Task: estimate the r2SCAN result for a neutral vacant Cu site (Va_Cu) in NiCuAl₄ (P-3m1) (supercell of 24 atoms).
Answer: mean radial shift ⟨Δr⟩ of the defect's first neighbours (negative if inward) -0.025 Å and greatest distance moved by any host atom 0.051 Å

Task: estimate the HSE06 result for a nanosheet of vanadyl trifluoride.
Answer: ionization energy 11.30 eV